Computed values

We ran r2SCAN on Sc2VGaN (#123) and found that its reflectance (450 nm) is 44 %, its reflectance (550 nm) is 56 %, its reflectance (633 nm) is 51 % and its reflectance (650 nm) is 50 %.
When La3Au2Al7 (#166) is calculated with r2SCAN, the interband ε2 (3 eV) is 15 and the interband ε2 (5 eV) is 8.1.